First-principles data

RPBE//rev-vdW-DF2 predicts that the dissociation of adsorbed Mo(CH2CHCHCH2)3 into adsorbed Mo(CH2CHCHCH2)2(CH2CHCCH2) and H on CO-precovered Mo(110) (9.1 CO per nm²) (1.75 nm² of surface per periodic cell) (remark: any barrier to entering the layer is left out) has an energy of the transition state relative to the gas-phase reactant of 3.57 eV.
optB88-vdW//rev-vdW-DF2 predicts that the dissociation of adsorbed (CH3)3CNH2 into adsorbed CH3C(CH2)(CH3)NH2 and H on CH2CHCH2-precovered Rh(111) (3.0 CH2CHCH2 per nm²) (1.01 nm² of surface per periodic cell) (remark: the same calculation in rev-vdW-DF2 missed its lab check on clean surfaces' barriers; any barrier to entering the layer is left out) has an energy of the transition state relative to the gas-phase reactant of 0.22 eV.